Computed values

In diffusion along the coincidence interface of Rh(111) with Al-terminated α-Al2O3(0001), matched at 3:1 surface cells, rotated by 30°, Al2O3 strained by -2.2% and -2.2% by PBEsol (remark: the same calculation in r2SCAN missed its lab check; an idealized interface; the cell's two interfaces act on each other across the thin layer) -> excess energy of In on a substitutional site over the most favorable In configuration there 0.11 eV, energy of substitutional In paired with an Rh-site vacancy, relative to the lowest-energy In state there 0.00 eV